DFT results

formula & case & method & remark & E_B(Zn 2p3/2) (adsorbate-free surface E_vac = 0, calibrated to one experimental line) [eV] \\
\hline
bare wurtzite ZnO(10-10) & surface Zn atom (bonded to 3 O, and to C of the adsorbate; 0.2 Å above the adsorbate-free surface's top heavy atom) beside the adsorbed product of the step ZnEt2 → ZnEt* + Et*, coverage 0.75 per nm² & PBEsol ΔSCF on r2SCAN+rVV10 geometries & its lab check passed, but had no case like this; its calibration, in a metal, may not carry over; the product may have lower forms & 1025.91 \\